Computed values

Within DFT-r2SCAN, ordered Rb$_{0.5}$Li$_{2.5}$H$_{2}$At (space group C222, #21) is found to have a density of 4.046 g/cm³, a mean distance to the nearest neighbour of 2.291 Å, a lattice constant a of 6.201 Å, a lattice constant b of 11.20 Å, a lattice constant c of 6.433 Å and a mean distance from the Rb site to its 4 nearest neighbours of 2.723 Å.
Within DFT-r2SCAN, ScHfSb (space group P4/nmm, #129) is found to have a density of 8.368 g/cm³, a mean distance to the nearest neighbour of 2.953 Å, a lattice constant a of 4.200 Å, a lattice constant c of 7.767 Å and a mean distance from the Sb site to its 9 nearest neighbours of 3.007 Å.
delafossite CuInO$_{2}$ (space group R$\bar{3}$m, #166) was studied in DFT-PBEsol, where its density equals 6.381 g/cm³, its mean distance to the nearest neighbour equals 1.915 Å and its mean distance from In to its 6 nearest neighbours equals 2.185 Å.
Hf$_{4}$Pt$_{3}$NiGe$_{4}$ (space group R3m, #160) was studied in DFT-r2SCAN, where its density equals 12.27 g/cm³, its mean distance to the nearest neighbour equals 2.593 Å, its lattice constant a equals 4.289 Å, its lattice constant c equals 42.02 Å and its mean distance from the Hf site to its first shell of neighbours equals 2.720 Å.
Sn$_{4}$CdTe$_{5}$ (space group I4/m, #87) was studied in DFT-PBEsol, where its density equals 6.741 g/cm³, its mean distance to the nearest neighbour equals 3.068 Å, its lattice constant a equals 9.837 Å, its lattice constant c equals 6.238 Å and its mean distance from the Cd site to its 5 nearest neighbours equals 3.052 Å.
ordered NbSe$_{1.75}$S$_{0.25}$ (space group R3m, #160) was studied in r2SCAN+D3(BJ), where its density equals 6.076 g/cm³, its mean distance to the nearest neighbour equals 2.539 Å, its lattice constant a equals 6.901 Å, its lattice constant c equals 19.01 Å, its mean distance from Se to its 3 nearest neighbours equals 2.603 Å and its mean distance from S to its 3 nearest neighbours equals 2.444 Å.
Within DFT-r2SCAN, MoWAl (space group Cmcm, #63) is found to have a density of 11.01 g/cm³, a mean distance to the nearest neighbour of 2.681 Å, a lattice constant a of 3.174 Å, a lattice constant b of 13.04 Å, a lattice constant c of 4.474 Å and a mean distance from the Mo site to its 8 nearest neighbours of 2.715 Å.
CoPt$_{2}$Cu$_{3}$ (space group Cmcm, #63) was studied in DFT-PBEsol, where its density equals 14.00 g/cm³, its mean distance to the nearest neighbour equals 2.578 Å, its lattice constant a equals 7.875 Å, its lattice constant b equals 4.550 Å, its lattice constant c equals 8.470 Å and its mean distance from Co to its 12 nearest neighbours equals 2.608 Å.
Within DFT-r2SCAN, Co$_{4}$CuAgAl$_{2}$ (space group Cmmm, #65) is found to have a density of 7.585 g/cm³, a mean distance to the nearest neighbour of 2.559 Å, a lattice constant a of 5.273 Å, a lattice constant c of 5.322 Å, a mean distance from Cu to its 12 nearest neighbours of 2.591 Å and a mean distance from Ag to its 12 nearest neighbours of 2.639 Å.
ZrRh$_{2}$Au (space group P4/mmm, #123) was studied in DFT-r2SCAN, where its density equals 12.84 g/cm³, its mean distance to the nearest neighbour equals 2.796 Å, its lattice constant a equals 4.098 Å, its lattice constant c equals 3.804 Å and its mean distance from the Au site to its 12 nearest neighbours equals 2.830 Å.
Within DFT-r2SCAN, Pt$_{3}$Cu (space group I4/mmm, #139) is found to have a density of 18.64 g/cm³, a mean distance to the nearest neighbour of 2.734 Å, a lattice constant a of 3.868 Å, a lattice constant c of 7.729 Å and a mean distance from the Pt site to its 12 nearest neighbours of 2.734 Å.
Within DFT-r2SCAN, MgLu$_{2}$O$_{4}$ (space group Fd$\bar{3}$m, #227) is found to have a density of 7.695 g/cm³, a mean distance to the nearest neighbour of 2.115 Å, a lattice constant a of 9.112 Å and a mean distance from the Mg site to its 4 nearest neighbours of 2.072 Å.